Simulation summary

When the etch step (*O)2SiF2 + Cl(g) → (*O)SiClF2 + *O• (Cl• breaking the Si-O back bond, from the Si side; once the site has reacted with 1 HF) on F-covered amorphous SiO2 (4.1 F atoms/nm²) (four-coordinate silicon site, initial bond distances 1.56 and 1.57 Å to fluorine, 1.60 and 1.60 Å to oxygen, 1.45 nm² cell) is calculated with r2SCAN+rVV10 (remark: this method missed its lab check on barriers; one patch of a glass that a learned potential made; one site of one small amorphous model; semilocal DFT tends to lower or remove radicals' barriers; the surface is metastable, as it has a lower form), the reaction barrier with respect to the adsorbed reactant is 1.22 eV, the barrier height for the reverse reaction is 0.03 eV and the overall barrier (largest rise from any state to a later one) is 1.22 eV.